Calculated properties

| Formula | Symmetry | System | Functional | Mean distance to the nearest neighbour [Å] | Distance between the film's outermost nuclei [Å] | Shortest distance between two atoms [Å] |
|---|---|---|---|---|---|---|
| PtAgBi₆(112̄0) surface | R3̄, rhombohedral | 10.5 Å film | PBEsol | 2.819 | 9.849 | 2.716 |